DFT results

Within DFT-PBE, TiIr2NbO8 [Cmmm] (on the lattice of TiV2NbO8) is found to have an average nearest-neighbor distance of 1.972 Å and a mean Ir-site bond distance (CN = 6) of 1.991 Å. InGa2P3 [Cmc21] (+2% uniaxial strain along [100], other dimensions held) was studied in DFT-PBE, where its average nearest-neighbor distance equals 2.423 Å, its shortest Ga nearest-neighbour distance equals 2.386 Å and its d_max from Ga to its first coordination shell equals 2.435 Å. Within DFT (LDA), PbCd4S4Se [I-4m2] (ε_biax = +3% in the (100) plane, all other strains zero) is found to have an average nearest-neighbor distance of 2.595 Å, a shortest S nearest-neighbour distance of 2.553 Å and a d_max from S to its first coordination shell of 2.850 Å. Within DFT-PBE, MnPC [Pmm2] (cell parameters taken from RePC) is found to have an average nearest-neighbor distance of 1.881 Å and a mean Mn-site bond distance (CN = 2) of 2.296 Å. Within DFT-PBEsol, a freestanding sheet of NbSSe (ε_biax = -1.5% in plane) is found to have an average nearest-neighbor distance of 2.488 Å, a thickness d from the bottommost to the topmost atom of 3.257 Å, a shortest S nearest-neighbour distance of 2.440 Å and a d_max from S to its first coordination shell of 2.440 Å. Within DFT-PBEsol, MnAl [Pm-3m] (+4.5% [110]/[001] shear strain) is found to have an average nearest-neighbor distance of 2.471 Å, a shortest Mn nearest-neighbour distance of 2.471 Å and a d_max from Mn to its first coordination shell of 2.578 Å. Within DFT (r2SCAN), CsPbBr3 [Pm-3m] (cell parameters taken from CsPbCl3) is found to have an average nearest-neighbor distance of 3.073 Å and a mean Br-site bond distance (CN = 2) of 2.838 Å. Within DFT-PBEsol, HfO2 [P42/nmc] (remark: doubtful) is found to have an average nearest-neighbor distance of 2.057 Å and a mean Hf-site bond distance (CN = 4) of 2.057 Å.